DFT results

Formula & Space group & System & Method & Remark & Result \\
\hline
beta-silicon nitride & P6$_{3}$/m, no. 176 & point defect Os$_{Si}$, net magnetization 0 μB (q = 0), 1 μB (q = -1) & HISS & from an extrapolated curve; such barriers missed their lab check, and real ones can be far lower & electron capture barrier E$_{b}$ (classical, CCD, initial charge state q = 0) 1.07 eV \\
InGaZnO4 & P2/m & vacancy of In, with its cations ordered, on the In site with 6 O neighbours at a mean 2.19 Å, net spin 1 μB at charge -2 and 0 μB at charge -3 & HISS & such barriers missed their lab check, and real ones can be far lower & electron capture barrier E$_{b}$ (classical, CCD, initial charge state q = -2) 0.06 eV; nonradiative electron capture barrier in the Marcus approximation, charge state -2 before capture 0.08 eV; nonradiative hole capture barrier in the Marcus approximation, charge state -3 before capture 0.10 eV \\
gallium nitride (GaN) & - & point defect Pb$_{Ga}$, net magnetization 1 μB (q = 0), 0 μB (q = -1) & hybrid DFT (HSE06) & such barriers missed their lab check, and real ones can be far lower & electron capture barrier E$_{b}$ (classical, CCD, initial charge state q = 0) 0.11 eV; nonradiative electron capture barrier in the Marcus approximation, charge state 0 before capture 0.11 eV; nonradiative hole capture barrier in the Marcus approximation, charge state -1 before capture 2.46 eV \\
monoclinic zirconia & - & point defect H$_{i}$, net magnetization 0 μB (q = +1), 1 μB (q = 0) & hybrid DFT (HSE06) & one charge is never the lowest (negative U); from an extrapolated curve; such barriers missed their lab check, and real ones can be far lower & electron capture barrier E$_{b}$ (classical, CCD, initial charge state q = +1) 0.07 eV; nonradiative electron capture barrier in the Marcus approximation, charge state +1 before capture 0.09 eV \\
baddeleyite-type hafnium oxide & - & point defect Mn$_{Hf}$, net magnetization 4 μB (q = -1), 5 μB (q = -2) & DD-r²SCAN & such barriers missed their lab check, and real ones can be far lower & electron capture barrier E$_{b}$ (classical, CCD, initial charge state q = -1) 0.51 eV; nonradiative electron capture barrier in the Marcus approximation, charge state -1 before capture 0.59 eV \\
corundum (alumina) & - & point defect Ir$_{Al}$, net magnetization 1 μB (q = -1), 2 μB (q = -2) & hybrid DFT (HSE06) & one charge is never the lowest (negative U); the spin is unsure; the carrier changes its orbital on the way; such barriers missed their lab check, and real ones can be far lower & electron capture barrier E$_{b}$ (classical, CCD, initial charge state q = -1) 0.10 eV; nonradiative electron capture barrier in the Marcus approximation, charge state -1 before capture 0.09 eV \\
diamond cubic Si & Fd-3m & Se on Si's site next to interstitial H, net spin 0 μB at charge +1 and 1 μB at charge 0 & hybrid DFT (HSE06) & depends on the cell's size; from an extrapolated curve; such barriers missed their lab check, and real ones can be far lower & electron capture barrier E$_{b}$ (classical, CCD, initial charge state q = +1) 0.00 eV \\
gallium phosphide (GaP) & - & point defect Ru$_{Ga}$, net magnetization 2 μB (q = -1), 3 μB (q = -2) & DD-r²SCAN & the spin is unsure; such barriers missed their lab check, and real ones can be far lower & electron capture barrier E$_{b}$ (classical, CCD, initial charge state q = -1) 0.19 eV; nonradiative electron capture barrier in the Marcus approximation, charge state -1 before capture 0.16 eV \\
α-quartz SiO2 & P3221 & Nb on Si's site, net spin 0 μB at charge +1 and 1 μB at charge 0 & HISS & the carrier changes its orbital on the way; from an extrapolated curve; such barriers missed their lab check, and real ones can be far lower & electron capture barrier E$_{b}$ (classical, CCD, initial charge state q = +1) 0.84 eV \\
hexagonal lanthanum oxide & - & point defect H$_{i}$, N↑ − N↓ equivalent to 1 μB at q = 0 and 0 μB at q = -1, higher-lying local minimum at q = 0 & HISS & one charge is never the lowest (negative U); such barriers missed their lab check, and real ones can be far lower & electron capture barrier E$_{b}$ (classical, CCD, initial charge state q = 0) 0.88 eV; nonradiative electron capture barrier in the Marcus approximation, charge state 0 before capture 1.00 eV \\
4H-silicon carbide & - & V$_{C}$-V$_{Si}$ pair, Si on h and C on k, m = 2 μB at charge 0, m = 1 μB at charge -1, q = -1 in a metastable configuration & hybrid DFT (HSE06) & the spin is unsure; from an extrapolated curve; such barriers missed their lab check, and real ones can be far lower & electron capture barrier E$_{b}$ (classical, CCD, initial charge state q = 0) 0.42 eV \\
beta-Ga2O3 & C2/m & Mn on Ga's site, on the Ga site with 6 O neighbours at a mean 2.00 Å, net spin 4 μB at charge 0 and 5 μB at charge -1 & DD-r²SCAN & the host also self-traps holes; from an extrapolated curve; such barriers missed their lab check, and real ones can be far lower & classical hole trapping barrier from configuration-coordinate potential energy curves, defect charge -1 before capture 1.02 eV \\
aluminum nitride (AlN) & - & point defect C$_{N}$, net magnetization 2 μB (q = +1), 1 μB (q = 0) & DFT (r2SCAN) & such barriers missed their lab check, and real ones can be far lower & classical hole trapping barrier from configuration-coordinate potential energy curves, defect charge 0 before capture 0.05 eV \\
CuAu-type In$_{0.5}$Ga$_{0.5}$As & - & point defect V$_{In}$, net magnetization 1 μB (q = 0), 2 μB (q = -1) & DD-r²SCAN & from an extrapolated curve; such barriers missed their lab check, and real ones can be far lower & classical hole trapping barrier from configuration-coordinate potential energy curves, defect charge -1 before capture 0.04 eV; nonradiative hole capture barrier in the Marcus approximation, charge state -1 before capture 0.04 eV \\
zinc-blende GaAs & F-43m & Mn on Ga's site, net spin 4 μB at charge 0 and 5 μB at charge -1 & HISS & depends on the cell's size; from an extrapolated curve; such barriers missed their lab check, and real ones can be far lower & classical hole trapping barrier from configuration-coordinate potential energy curves, defect charge -1 before capture 0.04 eV \\
zinc-blende Si$_{0.5}$Ge$_{0.5}$ & - & V$_{Si}$-V$_{Si}$ pair, chemically ordered alloy, total spin moment of 1 μ_B in the +1 charge state and 0 μ_B in the 0 charge state & DD-r²SCAN & the same atoms are lower as another defect; it has rearranged away from the named sites; the spin is unsure; may be a broken-symmetry spin state; such barriers missed their lab check, and real ones can be far lower & classical hole trapping barrier from configuration-coordinate potential energy curves, defect charge 0 before capture 0.00 eV; nonradiative hole capture barrier in the Marcus approximation, charge state 0 before capture 0.00 eV \\